## CaY2Te3 (space group No. 71)
r2SCAN+rVV10 results
density of states at the Fermi level: 0.43 per eV per atom

## Ba2CaCuNi2F14 (space group No. 9)
r2SCAN+U results
magnetization: 0.045 T

## HfTi4Mn (space group C2/m)
r²SCAN results
principal component of the electric field gradient at the hafnium site: 15.1 ×10²¹ V/m²
η of the EFG at Hf: 0.63
Hf NQCC (absolute value): 1231 MHz
max. NQR freq. (Hf): 253 MHz
principal component of the electric field gradient at the manganese site: 2.81 ×10²¹ V/m²
η of the EFG at Mn: 0.60

## Ba2CePaP4 (space group No. 10)
r2SCAN+rVV10 results
magnetization: 0.044 T
spin polarization ratio at the Fermi level: 71 %

## Ni2CuAl (space group Cmmm)
r²SCAN results
interband part of Im ε(ω) at a photon energy of 3 eV: 9.6
interband part of Im ε(ω) at a photon energy of 5 eV: 10

## K3LiHg2F9 (space group No. 164)
r²SCAN results
formation energy per atom: -2.29 eV per atom

## Y3SiTe2 (space group No. 15)
r2SCAN+rVV10 results
Y 4d partial density of states at the Fermi level per eV per Y atom: 0.52
Si 3p partial density of states at the Fermi level per eV per Si atom: 0.096
Te 5s partial density of states at the Fermi level per eV per Te atom: 0.003
Te 5p partial density of states at the Fermi level per eV per Te atom: 0.057

## LiFeGe2O6 (space group C2/c)
r2SCAN+U results
electron density-of-states effective mass: 26 m0
electron effective density of states (Nc) at 300 K: 3.4e+21 cm^-3
gap to the next-higher conduction band in the same spin channel: 0.00 eV
valence-band hole effective mass: 7.9 m0
effective hole mass for density of states calculations: 10 m0
effective valence band density of states (300 K): 8.5e+20 cm^-3

## Sr3Mg4Pt4 (space group No. 71)
r²SCAN results
density of states at the Fermi level: 0.34 per eV per atom

## CoV3Sb2(PO4)6 (space group P1)
r2SCAN+U results
average Bader volume of Co: 9.8 Å^3
average Bader volume of V: 7.6 Å^3
average Bader volume of Sb: 20.8 Å^3
average Bader volume of P: 2.9 Å^3
average Bader volume of O: 15.6 Å^3

## B3AsO6 (space group C2)
r²SCAN results
electron density-of-states effective mass: 1.6 m0
electron effective density of states (Nc) at 300 K: 4.9e+19 cm^-3
spacing of the two lowest CBs: 1.28 eV
valence-band hole effective mass: 3.6 m0
effective hole mass for density of states calculations: 4.1 m0
effective valence band density of states (300 K): 2.1e+20 cm^-3

## CaPbTi2O6 (space group No. 38)
r²SCAN results
electron density-of-states effective mass: 3.2 m0
electron effective density of states (Nc) at 300 K: 1.5e+20 cm^-3
spacing of the two lowest CBs: 1.12 eV
valence-band hole effective mass: 1.2 m0
effective hole mass for density of states calculations: 2.9 m0
effective valence band density of states (300 K): 1.2e+20 cm^-3

## CsNaIn2I4 (space group No. 10)
r2SCAN+SOC results
spin-splitting energy ΔE (VB): 0.00 meV
valence-band linear Rashba/Dresselhaus spin-splitting coefficient: 0.00 eV Å
conduction-electron spin splitting: 0.00 meV
conduction band spin splitting parameter αc: 0.00 eV Å

## Nb2InC (space group No. 160)
r²SCAN results
volume-normalized absorption cross section of a small nanosphere in water (400–700 nm): 12 μm²/μm³
volume-normalized absorption cross section of a small nanosphere in water (700–1350 nm): 4.7 μm²/μm³

## C2H6N4O4PRb (space group No. 43)
HSE results
calculated smallest direct band-gap energy Eg,dir: 7.03 eV
calculated band gap with SOC: 7.03 eV

## ZrFeSi2 (space group No. 62)
r²SCAN results
volume-normalized absorption cross section of a small nanosphere in water (400–700 nm): 10 μm²/μm³
volume-normalized absorption cross section of a small nanosphere in water (700–1350 nm): 2.5 μm²/μm³

## Ca4Co2NiC5 (space group No. 12)
r²SCAN results
average Bader volume of Ca: 13.7 Å^3
average Bader volume of Co: 19.1 Å^3
average Bader volume of Ni: 18.5 Å^3
average Bader volume of C: 14.9 Å^3

## Ni7Ge (space group Fm-3m)
r²SCAN results
bulk modulus B0: 209 GPa

## NaAgUS3 (space group P21/m)
r²SCAN results
volume: 24.0 Å³/atom

## C22H34Al2N2 (space group No. 2)
r2SCAN+rVV10 shifted to the HSE06 gap results
direct absorption onset at α = 1 μm⁻¹: 3.64 eV
calculated energy difference ΔE (absorption onset minus band gap): 0.03 eV
direct absorption onset at α = 10 μm⁻¹: 4.41 eV
α_dir(589 nm): 0.00 per μm
theoretical maximum power conversion efficiency of a 0.5 μm thick solar cell from direct absorption: 0.7 %

## Y2MgRh3 (space group No. 164)
r²SCAN results
colour parameter L*: 78
color coordinate a*: 2
b* coordinate in CIELAB colour space: 15
C*: 15

## MnPd3In2 (space group No. 65)
r²SCAN results
minimum manganese–palladium bond distance d_min: 2.71 Å
minimum palladium–indium bond distance d_min: 2.77 Å

## LiMn2O4 (space group No. 12)
r2SCAN+U results
average Bader volume of Li: 3.2 Å^3
average Bader volume of Mn: 7.3 Å^3
average Bader volume of O: 13.2 Å^3

## PdCu2Au2Zn2 (space group No. 12)
r²SCAN results
bulk modulus B0: 147 GPa